LDA predicts that 1T-niobium disulfide (P-3m1) (remark: doubtful: it includes the strain energy of another functional's geometry) has an energy relative to the R3m structure of 25.55 meV/atom.

PET-MAD-S 1.6 (machine-learned potential) predicts that wurtzite germanium carbide (P6_3mc) has an energy relative to the R3m structure of 12.94 meV/atom.